Simulation summary

## gaseous GeCl3(NH2), name: aminotrichlorogermane
binary-encounter-Bethe (BEB) theory on G0W0 levels//ωB97X-D3(BJ) results
remark: not checked against measurements
total electron-impact ionization cross section at 100 eV: 14.9 Å²
total electron-impact ionization cross section at 200 eV: 11.5 Å²
total electron-impact ionization cross section at 500 eV: 6.62 Å²
total electron-impact ionization cross section at 1000 eV: 3.97 Å²

## gaseous SiHFClI, name: chlorofluoroiodosilane
binary-encounter-Bethe (BEB) theory on G0W0 levels//ωB97X-D3(BJ) results
remark: not checked against measurements
total electron-impact ionization cross section at 100 eV: 11.8 Å²
total electron-impact ionization cross section at 200 eV: 9.11 Å²
total electron-impact ionization cross section at 500 eV: 5.26 Å²
total electron-impact ionization cross section at 1000 eV: 3.17 Å²

## gaseous SnCl3Br, name: bromotrichlorotin
binary-encounter-Bethe (BEB) theory on G0W0 levels//ωB97X-D3(BJ) results
remark: not checked against measurements
total electron-impact ionization cross section at 100 eV: 16.3 Å²
total electron-impact ionization cross section at 200 eV: 12.3 Å²
total electron-impact ionization cross section at 500 eV: 6.94 Å²
total electron-impact ionization cross section at 1000 eV: 4.13 Å²

## gaseous COBr, name: bromooxocarbon
binary-encounter-Bethe (BEB) theory on G0W0 levels//ωB97X-D3(BJ) results
remark: not checked against measurements
total electron-impact ionization cross section at 100 eV: 6.91 Å²
total electron-impact ionization cross section at 200 eV: 5.48 Å²
total electron-impact ionization cross section at 500 eV: 3.23 Å²
total electron-impact ionization cross section at 1000 eV: 1.96 Å²

## gaseous Si(SiMe3)F3, name: trifluoro(trimethylsilyl)silane
binary-encounter-Bethe (BEB) theory on G0W0 levels//ωB97X-D3(BJ) results
remark: not checked against measurements
total electron-impact ionization cross section at 100 eV: 17.7 Å²
total electron-impact ionization cross section at 200 eV: 14.6 Å²
total electron-impact ionization cross section at 500 eV: 8.84 Å²
total electron-impact ionization cross section at 1000 eV: 5.43 Å²

## gaseous BN, name: boron mononitride
binary-encounter-Bethe (BEB) theory on G0W0 levels//ωB97X-D3(BJ) results
remark: not checked against measurements
total electron-impact ionization cross section at 100 eV: 3.58 Å²
total electron-impact ionization cross section at 200 eV: 2.86 Å²
total electron-impact ionization cross section at 500 eV: 1.69 Å²
total electron-impact ionization cross section at 1000 eV: 1.03 Å²